crystal & system & theory & remark & E_seg,min (from a substitutional site in bulk TiSi₂, negative if bound) [eV] \\
\hline
Ta substitution for Ti at the (011) TB of C54 TiSi₂ & 1 solute atom per 1.13 nm², axes chosen with a < b < c & DFT-PBEsol & not checked against measurements & 0.07 \\